First-principles data

Q: What does rev-vdW-DF2 give for *Ru(CH2CCH2) → *Ru + *CH2CCH2 on Ru(0001)?
A: The Ru-C bond length in the transition state (breaking bond) is 2.35 Å, the modulus of the imaginary harmonic frequency of the transition structure on a rigid slab is 122 1/cm, the net Bader charge of the adsorbate at the transition state is -0.45 e and the change in forward activation energy on including zero-point energy is -0.02 eV.